- Ti$_{2}$NbAs (P4$_{2}$/mmc): GGA-PBEsol logarithmic average phonon frequency ω$_{log}$ 17.5 meV, λ$_{L}$ (clean limit) 73 nm, superconducting coherence length in the clean limit 9 nm, relative width of the superconducting gap distribution on the Fermi surface 43 %, product λ⟨ω²⟩ of EPC constant and mean square phonon frequency 479 meV², thermodynamic critical field μ₀H_c(T = 0 K) 354 mT
- Ti$_{3}$MoC$_{4}$ (Pm$\bar{3}$m): GGA-PBEsol logarithmic average phonon frequency ω$_{log}$ 25.7 meV, λ$_{L}$ (clean limit) 48 nm, superconducting coherence length in the clean limit 55 nm, relative width of the superconducting gap distribution on the Fermi surface 74 %, product λ⟨ω²⟩ of EPC constant and mean square phonon frequency 1278 meV²
- NaBa (Pm$\bar{3}$m): GGA-PBEsol logarithmic average phonon frequency ω$_{log}$ 5.1 meV, product λ⟨ω²⟩ of EPC constant and mean square phonon frequency 18 meV²
- LaIrP (I4$_{1}$md): GGA-PBEsol logarithmic average phonon frequency ω$_{log}$ 12.0 meV, λ$_{L}$ (clean limit) 87 nm, superconducting coherence length in the clean limit 44 nm, relative width of the superconducting gap distribution on the Fermi surface 38 %, product λ⟨ω²⟩ of EPC constant and mean square phonon frequency 240 meV²
- TaNbC2 (R-3m): GGA-PBEsol logarithmic average phonon frequency ω$_{log}$ 26.4 meV, λ$_{L}$ (clean limit) 36 nm, superconducting coherence length in the clean limit 73 nm, relative width of the superconducting gap distribution on the Fermi surface 28 %, product λ⟨ω²⟩ of EPC constant and mean square phonon frequency 1228 meV²
- AlP2 (Pa-3): GGA-PBEsol logarithmic average phonon frequency ω$_{log}$ 23.5 meV, λ$_{L}$ (clean limit) 53 nm, superconducting coherence length in the clean limit 172 nm, relative width of the superconducting gap distribution on the Fermi surface 16 %, product λ⟨ω²⟩ of EPC constant and mean square phonon frequency 467 meV²
- Rh$_{6}$BiSbAs$_{3}$ (P$\bar{6}$m2): GGA-PBEsol logarithmic average phonon frequency ω$_{log}$ 13.0 meV, λ$_{L}$ (clean limit) 74 nm, superconducting coherence length in the clean limit 635 nm, product λ⟨ω²⟩ of EPC constant and mean square phonon frequency 111 meV²
- Hf$_{2}$CN (R$\bar{3}$m): GGA-PBEsol logarithmic average phonon frequency ω$_{log}$ 33.4 meV, λ$_{L}$ (clean limit) 34 nm, superconducting coherence length in the clean limit 1114 nm, product λ⟨ω²⟩ of EPC constant and mean square phonon frequency 964 meV²
- Hf$_{2}$SbTe (P$\bar{6}$m2): GGA-PBEsol logarithmic average phonon frequency ω$_{log}$ 11.2 meV, λ$_{L}$ (clean limit) 69 nm, superconducting coherence length in the clean limit 470 nm, product λ⟨ω²⟩ of EPC constant and mean square phonon frequency 88 meV²
- SrPdH$_{2}$ (P4/mmm): GGA-PBEsol logarithmic average phonon frequency ω$_{log}$ 39.0 meV, λ$_{L}$ (clean limit) 39 nm, superconducting coherence length in the clean limit 8015 nm, product λ⟨ω²⟩ of EPC constant and mean square phonon frequency 1786 meV²
- Ac$_{2}$Hg$_{2}$InGa$_{5}$ (P$\bar{4}$m2): GGA-PBEsol logarithmic average phonon frequency ω$_{log}$ 8.8 meV, product λ⟨ω²⟩ of EPC constant and mean square phonon frequency 35 meV²
- CaLaSi$_{4}$ (I$\bar{4}$m2): GGA-PBEsol logarithmic average phonon frequency ω$_{log}$ 20.2 meV, λ$_{L}$ (clean limit) 57 nm, superconducting coherence length in the clean limit 581 nm, relative width of the superconducting gap distribution on the Fermi surface 29 %, product λ⟨ω²⟩ of EPC constant and mean square phonon frequency 316 meV²
- Mo3Re (Fm-3m): GGA-PBEsol logarithmic average phonon frequency ω$_{log}$ 18.7 meV, λ$_{L}$ (clean limit) 32 nm, superconducting coherence length in the clean limit 34 nm, relative width of the superconducting gap distribution on the Fermi surface 37 %, product λ⟨ω²⟩ of EPC constant and mean square phonon frequency 403 meV²
- L12 MgAg$_{3}$: GGA-PBEsol logarithmic average phonon frequency ω$_{log}$ 13.0 meV, product λ⟨ω²⟩ of EPC constant and mean square phonon frequency 49 meV²
- Sc$_{3}$Al$_{3}$Ge$_{2}$Si (P$\bar{6}$2m): GGA-PBEsol logarithmic average phonon frequency ω$_{log}$ 21.2 meV, λ$_{L}$ (clean limit) 102 nm, superconducting coherence length in the clean limit 1751 nm, product λ⟨ω²⟩ of EPC constant and mean square phonon frequency 242 meV²
- LaAuSb$_{2}$ (P4/nmm): GGA-PBEsol logarithmic average phonon frequency ω$_{log}$ 9.1 meV, λ$_{L}$ (clean limit) 55 nm, superconducting coherence length in the clean limit 759 nm, relative width of the superconducting gap distribution on the Fermi surface 110 %, product λ⟨ω²⟩ of EPC constant and mean square phonon frequency 66 meV²